Simulation summary

r2SCAN+rVV10 run on monoclinic Fe₂CoNi(010) surface (Cm, #8), 5.0 Å thick (remark: doubtful: it includes the strain energy of another functional's geometry) finished: surface energy = 2.78 J/m^2
DFT-r2SCAN run on t-HfO₂, N atom occupying an O lattice site, site fraction 1/16 finished: total magnetic moment per cell = 0.999 μ_B
DFT-r2SCAN run on orthorhombic Ga₂AlAs₃ (Imm2, #44), Te atom occupying an As lattice site (next to 1 Al and 3 Ga), +0.75% biaxial strain in the (001) plane, 1/15 doping (remark: doubtful: it includes the strain energy of another functional's geometry) finished: substitution energy E_sub = 1.36 eV
DFT-PBE run on rhombohedral ordered AlP₀.₅As₀.₅ (R3m, #160), neutral P-site vacancy (site 2 of 2), 32 atoms/cell finished: average outward relaxation of the first-neighbor shell around the defect = -0.125 Å, maximum host-atom displacement = 0.350 Å
DFT-PBEsol run on rhombohedral Hf₃S₅Se (R3, #146), 2D slab, 2 monolayers finished: directional harmonic mean hole mass ⟨1/m_h*⟩⁻¹ = 0.238 m0
PBE+D3(BJ) run on rhombohedral TiSSe (R3m, #160) finished: volume = 19.7 A^3/atom
DFT-r2SCAN run on TiNbRu4Al2 (P4/mmm), Si substituting for Al (site 1 of 2), 1 in 8 finished: unit-cell parameter a = 4.310 Å, length of lattice vector c = 6.097 Å, doped-site bond distance d_avg, averaged over the 8 nearest neighbours = 2.604 Å, relative change in mean atomic volume = -0.496 %
DFT (LDA) run on monoclinic ordered SnSSe₀.₅Te₀.₅ (Cm, #8), 2D slab, layer count 1 finished: energy of cleavage = 0.24 J/m^2
DFT-r2SCAN run on trigonal ordered Zn₀.₅Hg₀.₅S₀.₅Te₀.₅ (P3m1, #156), neutral Te-site vacancy, 36 atoms/cell finished: calculated widest DOS gap near the Fermi level E_F = 0.643 eV, calculated energy separation between the highest filled and lowest empty states = 0.643 eV
r2SCAN+D3(BJ) run on ZrSSe (C2/m), sheet, 2 layers finished: mean NN distance = 2.598 Å, thickness between the outermost atoms = 9.252 Å, mean interlayer d-spacing = 6.061 Å
DFT-PBE run on orthorhombic CsSnI₃ (Pnma, #62) finished: heat of formation = -1.10 eV atom⁻¹
DFT-PBE run on cubic Co₃Fe (Pm3̄m, #221) finished: calculated band gap = 0.00 eV
RPBE run on cubic ordered Ge₀.₁₂₅Sn₀.₈₇₅ (P4̄3m, #215), neutral Sn-site vacancy (next to 1 Ge and 3 Sn), Sn-rich case, periodic cell with 32 atoms (remark: doubtful: it includes the strain energy of another functional's geometry) finished: formation energy E_f = 1.54 eV
DFT-PBE run on orthorhombic PdNiGe(010) surface (Amm2, #38), 16.6 Å thick finished: N(E) within ~0.2 eV of E_F = 0.360 states/eV per atom
rev-vdW-DF2 run on tetragonal PtZnO₂ (P4/nmm, #129), 2D slab, 3 monolayers (remark: doubtful) finished: directional harmonic mean hole mass ⟨1/m_h*⟩⁻¹ = 1.389 m0
DFT-r2SCAN run on orthorhombic FeB(001) surface (Pnma, #62), 9.9 Å thick finished: net magnetization = 0.97 μB per atom
DFT-PBE run on BC₈, 2D slab, dopants far apart (remark: doubtful) finished: vacuum work function = 5.47 eV
TPSS run on hexagonal MoFeB (P6̄2m, #189) finished: N(E) within ~0.4 eV of E_F = 0.509 states/eV per atom, spin polarisation near the Fermi level = 17.31 %, maximum spin magnetic moment on a single atom = 1.166 μ_B
PET-MAD-S 1.6 (machine-learned potential) run on rhombohedral Zr₂CN (R3̄m, #166) finished: heat of formation = -1.59 eV atom⁻¹
DFT-PBEsol run on 1T-NiTe₂(101̄0) surface (P3̄m1, #164), 6.7 Å thick finished: mean NN distance = 2.491 Å, height difference between the highest and lowest nuclei in the film = 5.201 Å, smallest interatomic separation = 2.486 Å
DFT-PBEsol run on trigonal Sr₃CdIn₂Al₆Sb₃ (P31m, #157) finished: heat of formation = -0.19 eV atom⁻¹
DFT-PBEsol run on hexagonal Mo₃Sn(0001) surface (P6₃/mmc, #194), 7.0 Å thick finished: mean NN distance = 2.643 Å, height difference between the highest and lowest nuclei in the film = 5.204 Å, smallest interatomic separation = 2.486 Å
DFT-r2SCAN run on TaWS4, V substituting for Ta in a sheet, 1 in 6 finished: substitution energy E_sub = 0.66 eV
PET-OMAD-S (machine-learned potential) run on ZrAs2 (Pnma), neutral Zr vacancy, 24-atom cell, Zr-rich finished: formation energy E_f = 4.15 eV